In3AsS2 (space group No. 71), neutral arsenic-site vacancy, supercell size: 30 atoms by r²SCAN+SOC → density of states N(E) averaged over approximately EF ± 0.4 eV 0.239 states/eV per atom